tungsten (space group Im-3m, no. 229), substitutional P on the W site at the 1/2⟨111⟩ edge dislocation, b = 1/2⟨111⟩, ξ ∥ ⟨112⟩, (110) glide plane, defect repeated periodically every 7.7 Å along the line / PBEsol / P nearest-neighbour distance in bulk: 2.71 Å / Löwdin partial charge of P in bulk material: -0.12 e